Computed values

BaRaCaWO₆ (F-43m, no. 216) was studied in r²SCAN (remark: without LO-TO splitting), where its highest zone-center phonon equals 826 cm-1.
ordered PbS₀.₅Se₀.₂₅Te₀.₂₅ (P4mm, no. 99) (+3% uniaxial strain along [100]) was studied in PET-OMAD-S (machine-learned potential), where its energy relative to the unstrained cell equals 2.973 meV/atom and its uniaxial stress, positive in tension equals 1.129 GPa.
Within GGA-PBEsol, CaAuSi₃ (I4mm, no. 107) is found to have a resistivity at 300 K of 22 μΩ cm.
TaZr2Te6 (P-3m1) was studied in rVV10 (remark: without LO-TO splitting), where its highest zone-center phonon equals 219 cm-1.
L12 Ni₃Pd was studied in HISS, where its density of states within about 0.2 eV of the Fermi level equals 0.302 states/eV per atom, its spin polarisation near the Fermi level equals -8.90 %, its shear modulus (Hill average) equals 50.01 GPa, its Young's modulus (Hill average) equals 132.6 GPa, its elastic constant C11 equals 156.7 GPa and its elastic constant C12 equals 112.2 GPa.
Within r2SCANh, K₃SeH (Pm-3m, no. 221) is found to have a theoretical band gap of 4.1 eV.
Within HSE12, FeTaSe₃ (P2₁/m, no. 11) (remark: not the ground state) is found to have a largest spin moment on one atom of 3.296 μB.
Within PBEsol+DMFT, CoInSn₄ (P4/mmm, no. 123) (on the lattice of CoAuSn4) is found to have a largest lasting moment of a d shell in the paramagnet of 0.143 μB, a largest instantaneous moment of a d shell of 1.350 μB and a mass enhancement of the quasiparticles of 1.143.
ordered Rb₀.₆Li₀.₄I (Imm2, no. 44) (on the lattice of Cs3Li2I5) was studied in r²SCAN, where its theoretical smallest direct gap equals 4.022 eV.
Within LDA (VWN), YPt₃P (P4mm, no. 99) is found to have a density of states within about 0.2 eV of the Fermi level of 0.457 states/eV per atom.
Within GGA-PBEsol, Zn₇Se₂Te₅ (C2/m, no. 12) (remark: without LO-TO splitting) is found to have a highest zone-center phonon of 230 cm-1.
Hf3NbN4 (Pmmm) was studied in r2SCAN+rVV10, where its volume equals 11 Å³/atom.
In5NAs3Sb (R3m) was studied in GGA-PBEsol, where its elastic Debye temperature equals 212.3 K.
Within r2SCANh, Cs₂AgTlCl₄F₂ (I4/mmm, no. 139) (remark: doubtful: the cell and its end members may not have kept one structure) is found to have an energy of mixing from Cs2AgTlF6 and Cs2AgTlCl6 in the Fm-3m structure of 29.35 meV/atom.
AgLaF₄ (P4/mmm, no. 123) was studied in GGA-PBEsol, where its shear modulus (Hill average) equals 21.72 GPa, its Young's modulus (Hill average) equals 59.44 GPa, its elastic constant C11 equals 141.0 GPa, its elastic constant C12 equals 65.04 GPa and its elastic constant C13 equals 47.70 GPa.
Y₆P₃TeS₂ (C2/m, no. 12) (+1.12% shear strain between [100] and [010]) was studied in r²SCAN (remark: without LO-TO splitting), where its highest zone-center phonon equals 347 cm-1.
Within HSE, Sr2YSbO6 (C2/m) (on the lattice of Sr2ScSbO6) is found to have a theoretical band gap of 6.5 eV.
Ag₂CS₃ (P2₁/m, no. 11) was studied in vdW-DF2, where its theoretical smallest direct gap equals 0.828 eV.
PdAg (P-6m2, no. 187) was studied in PET-OMAD-S (machine-learned potential), where its formation energy equals 0.0 eV/atom.
Within GGA-PBEsol, Sr₂CaSe₃ (P-3m1, no. 164) is found to have a volume of 28 Å³/atom.
Within HSE, Pd₃Cu (Pmmm, no. 47) is found to have a density of states within about 0.2 eV of the Fermi level of 0.753 states/eV per atom and a mean Fermi velocity of 3.985 10⁵ m/s.
Within PET-MAD-S 1.6 (machine-learned potential), NbW₂B₆ (R-3m, no. 166) (remark: doubtful: the cell and its end members may not have kept one structure) is found to have an energy of mixing from NbB2 and WB2 in the P6/mmm structure of -15.72 meV/atom.
Sn₂MgO₂Cl₂ (C2/m, no. 12) was studied in r2SCAN+rVV10 (remark: without LO-TO splitting), where its highest zone-center phonon equals 497 cm-1.
Within r²SCAN, ordered CuIn₀.₅Al₀.₅Te₂ (I-42m, no. 121) is found to have a theoretical smallest direct gap of 0.630 eV.